formula	space group	case	theory	remark	energy of substitution [eV]
ordered In$_{0.125}$Ga$_{0.5}$Al$_{0.375}$P	Pm	Sn$_{\mathrm{Ga}}$ defect (site 3 of 3), 1 in 8	MACE-MPA-0 (machine-learned potential)	-	1.05
intermetallic La$_3$Co$_2$Sn$_7$	P2/m	Pt$_{\mathrm{Co}}$ defect, 1 in 4	SevenNet-l3i5 (machine-learned potential)	-	-1.04
hexagonal Ti$_5$Si$_3$	-	Pt$_{\mathrm{Si}}$ defect, 1 in 12	DFT-r2SCAN	-	0.46
intermetallic La$_2$ScZn$_3$Ga$_4$	C222	Ag$_{\mathrm{Zn}}$ defect (4-fold site), 1 in 9	r²SCAN+SOC	doubtful: it includes the strain energy of another functional's geometry	0.25
stannite ZnCu$_2$GeSe$_4$	I-42m	Mn$_{\mathrm{Zn}}$ defect, 1 in 4	DFT-r2SCAN	-	-0.21
strontium tin telluride SrSn$_2$Te$_3$	C2/m	P$_{\mathrm{Te}}$ defect (site 1 of 2), 1 in 15	PET-MAD-S 1.6 (machine-learned potential)	-	1.23
In$_2$Cd$_3$GeO$_8$	P1	Ga$_{\mathrm{Cd}}$ defect (site 1 of 3), 1 in 6	DFT-HSE06	doubtful: it includes the strain energy of another functional's geometry	-1.77
Cs2Tl3Br5	C2/m	In substituting for Tl (6-fold site), 1 in 9	DFT-r2SCAN	-	0.53
ZrTaCSn	P-3m1	N$_{\mathrm{C}}$ defect (next to 6 Zr), 1 in 8	DFT-r2SCAN	-	-1.46
gamma-Ti3O5	C2/c	F substituting for O (site 1 of 3), 1 in 20	DFT-PBEsol	doubtful: this method may have relaxed the cell to another structure than the given one	0.57
iron cobalt nickel boride FeCo$_2$NiB$_4$	Pm	Ru$_{\mathrm{Fe}}$ defect, 1 in 4	SevenNet-l3i5 (machine-learned potential)	-	0.70
intermetallic Y$_2$Zn$_2$In	P4/mbm	Sc$_{\mathrm{Y}}$ defect, 1 in 12	DFT-r2SCAN	-	0.27
Sn$_2$Si$_2$Ge$_3$	Cm	P$_{\mathrm{Si}}$ defect (site 2 of 4), 1 in 12	BEEF-vdW	doubtful: it includes the strain energy of another functional's geometry	0.08
Al$_3$BP$_3$As	Pmm2	Si$_{\mathrm{P}}$ defect (next to 2 Al and 2 B), 1 in 12	DFT-r2SCAN	-	1.81
stannite ZnCu$_2$GeTe$_4$	-	In$_{\mathrm{Ge}}$ defect, 1 in 4	BEEF-vdW	doubtful: it includes the strain energy of another functional's geometry	-0.60
In2Ga4AlSb7	Imm2	Sn substituting for Sb (next to 1 Ga and 3 In), 1 in 14	DFT (LDA)	doubtful: it includes the strain energy of another functional's geometry	0.57